DFT results

Task: estimate the r2SCAN+rVV10 result for BiSbSe3 (Pnma, no. 62).
Answer: Sb–Se nearest-neighbor distance 2.65 angstrom and Bi–Se nearest-neighbor distance 2.81 angstrom

Q: What does r2SCAN+rVV10 give for ZrTe2S (P21/m)?
A: The Zr–S nearest-neighbor distance is 2.58 angstrom and the minimum Te–Te interatomic distance is 2.77 angstrom.

Q: What does r2SCAN+rVV10 give for UH2Br (R-3m, no. 166)?
A: The U–H nearest-neighbor distance is 2.24 angstrom and the H–Br nearest-neighbor distance is 2.98 angstrom.

Task: estimate the r2SCAN meta-GGA result for β-barium metaphosphate.
Answer: P–O nearest-neighbor distance 1.48 angstrom and Ba–O nearest-neighbor distance 2.77 angstrom

Q: What does r2SCAN+rVV10 give for KMgSb (P4/nmm)?
A: The Mg–Sb nearest-neighbor distance is 2.91 angstrom and the K–Sb nearest-neighbor distance is 3.61 angstrom.

Q: What does r2SCAN meta-GGA give for post-titanite CaGe2O5?
A: The Ge–O nearest-neighbor distance is 1.82 angstrom and the Ca–O nearest-neighbor distance is 2.32 angstrom.

Q: What does r2SCAN+rVV10 give for tin thiohypodiphosphate (C2/m, no. 12)?
A: The P–S nearest-neighbor distance is 2.01 angstrom and the Sn–S nearest-neighbor distance is 2.74 angstrom.

Q: What does r2SCAN meta-GGA give for strontium zirconate (Cmcm, no. 63)?
A: The Zr–O nearest-neighbor distance is 2.09 angstrom and the Sr–O nearest-neighbor distance is 2.51 angstrom.

Task: estimate the r2SCAN+rVV10 result for Ta2Ba3S7 (Cmmm, no. 65).
Answer: Ta–S nearest-neighbor distance 2.37 angstrom and Ba–S nearest-neighbor distance 3.23 angstrom

Task: estimate the r2SCAN meta-GGA result for Sr3CuRhO6 (C2/c).
Answer: Cu–O nearest-neighbor distance 1.97 angstrom, Rh–O nearest-neighbor distance 1.99 angstrom and Sr–O nearest-neighbor distance 2.48 angstrom

Q: What does r2SCAN meta-GGA give for CuLaS2 (P2_1/c, no. 14)?
A: The Cu–S nearest-neighbor distance is 2.33 angstrom and the La–S nearest-neighbor distance is 2.87 angstrom.

Task: estimate the r2SCAN meta-GGA result for monoclinic indium niobate.
Answer: Nb–O nearest-neighbor distance 1.88 angstrom and In–O nearest-neighbor distance 2.12 angstrom

Task: estimate the r2SCAN+U+rVV10 result for Mn2IBr3 (P-3m1).
Answer: Mn–Br nearest-neighbor distance 2.71 angstrom and Mn–I nearest-neighbor distance 2.87 angstrom

Q: What does r2SCAN+rVV10 give for RhNiSr2Ge2 (Ibam, no. 72)?
A: The Ni–Ge nearest-neighbor distance is 2.37 angstrom, the Rh–Ge nearest-neighbor distance is 2.44 angstrom and the Sr–Ge nearest-neighbor distance is 3.11 angstrom.

Q: What does r2SCAN+rVV10 give for BaAuAs (P63/mmc)?
A: The Au–As nearest-neighbor distance is 2.63 angstrom and the Ba–Au nearest-neighbor distance is 3.47 angstrom.

Q: What does r2SCAN meta-GGA give for CuDy2B8O16 (P2_1/c, no. 14)?
A: The B–O nearest-neighbor distance is 1.34 angstrom, the Cu–O nearest-neighbor distance is 1.95 angstrom and the Dy–O nearest-neighbor distance is 2.28 angstrom.